crystal, space group, theory, per-atom electron population of the occupied Al(3p) states, Al 3p-band center vs. EF (occupied states) [eV]
CaGd2Cu2Al7, "R-3m, No. 166", r2SCAN, 2.4, -3.09